- trigonal TiVCl6 in P-31m: r2SCAN+U+rVV10 shifted to the HSE06 gap index of refraction at 589 nm for light polarized perpendicular to the c-axis 1.95, real part of the refractive index for E ∥ c at 589 nm 0.15